## Ag5F4I (space group I4/m)
PET-MAD-S 1.6 (machine-learned potential) results
mean atomic volume: 17.3 Å³/atom

## Ba2NbSnO6 (barium niobium tin oxide) (space group P4/mmm, tetragonal)
DFT-PBEsol results
mean atomic volume: 14.6 Å³/atom

## TlSe-type In0.5Ga0.5Se (space group I4/mcm, tetragonal), P = 0.5 GPa
PET-MAD-S 1.6 (machine-learned potential) results
mean atomic volume: 25.7 Å³/atom

## SrHfGe2O6 (space group F-43m, cubic)
DFT-PBEsol results
mean atomic volume: 12.0 Å³/atom